Calculated properties

r²SCAN run on Ba4CaSn3O12 (space group Im-3m) finished: mean Ba Bader volume = 23.0 Å³, mean Ca Bader volume = 10.4 Å³, mean Sn Bader volume = 9.6 Å³, mean O Bader volume = 14.1 Å³
r²SCAN+U run on Na2BaU2O7 (space group I4/mmm) finished: mean Na Bader volume = 8.9 Å³, mean Ba Bader volume = 23.2 Å³, mean U Bader volume = 15.8 Å³, mean O Bader volume = 16.9 Å³
r²SCAN run on Ta5Co4P4 (space group I4/m) finished: mean Ta Bader volume = 13.7 Å³, mean Co Bader volume = 10.5 Å³, mean P Bader volume = 14.8 Å³
r²SCAN+rVV10 run on TaNbS4 (space group Pm) finished: mean Ta Bader volume = 12.6 Å³, mean Nb Bader volume = 12.6 Å³, mean S Bader volume = 23.3 Å³
r²SCAN+U run on KCuCl2F (space group I4/mcm) finished: mean K Bader volume = 20.1 Å³, mean Cu Bader volume = 10.5 Å³, mean Cl Bader volume = 28.1 Å³, mean F Bader volume = 14.5 Å³
r²SCAN+U run on Cs4CaNi3F12 (space group R-3m) finished: mean Cs Bader volume = 31.7 Å³, mean Ca Bader volume = 11.6 Å³, mean Ni Bader volume = 8.8 Å³, mean F Bader volume = 14.3 Å³
r²SCAN run on La2Pd3PtGa2 (space group P3m1) finished: mean La Bader volume = 21.7 Å³, mean Pd Bader volume = 21.2 Å³, mean Pt Bader volume = 24.4 Å³, mean Ga Bader volume = 16.7 Å³
r²SCAN run on MnPd5Ga (space group P4/mmm) finished: mean Mn Bader volume = 11.1 Å³, mean Pd Bader volume = 17.3 Å³, mean Ga Bader volume = 11.3 Å³
r²SCAN run on LaCu2In4 (space group Pnma) finished: mean La Bader volume = 23.0 Å³, mean Cu Bader volume = 17.5 Å³, mean In Bader volume = 23.3 Å³
r²SCAN run on Ti4W2Al3C3 (space group C2/c) finished: mean Ti Bader volume = 9.7 Å³, mean W Bader volume = 18.4 Å³, mean Al Bader volume = 17.4 Å³, mean C Bader volume = 11.0 Å³
r²SCAN+rVV10 run on K2YNpSe4 (space group P2/m) finished: mean K Bader volume = 21.3 Å³, mean Y Bader volume = 15.5 Å³, mean Np Bader volume = 22.2 Å³, mean Se Bader volume = 38.8 Å³
r²SCAN run on Cu2Ag3Zn7 (space group P2/m) finished: mean Cu Bader volume = 13.2 Å³, mean Ag Bader volume = 17.4 Å³, mean Zn Bader volume = 14.1 Å³
r²SCAN+rVV10 run on KH3Se2O6 (space group Pbcn) finished: mean K Bader volume = 18.9 Å³, mean H Bader volume = 1.3 Å³, mean Se Bader volume = 15.3 Å³, mean O Bader volume = 16.2 Å³
r²SCAN run on Ca2Ir4Ge3Si (space group P-4m2) finished: mean Ca Bader volume = 12.9 Å³, mean Ir Bader volume = 23.5 Å³, mean Ge Bader volume = 15.0 Å³, mean Si Bader volume = 12.0 Å³
r²SCAN run on Gd3Si2S8At (space group C2/c) finished: mean Gd Bader volume = 17.2 Å³, mean Si Bader volume = 5.2 Å³, mean S Bader volume = 27.2 Å³, mean At Bader volume = 45.8 Å³
r²SCAN run on Ba2Ag5Al5 (space group Pmmm) finished: mean Ba Bader volume = 25.6 Å³, mean Ag Bader volume = 23.7 Å³, mean Al Bader volume = 18.2 Å³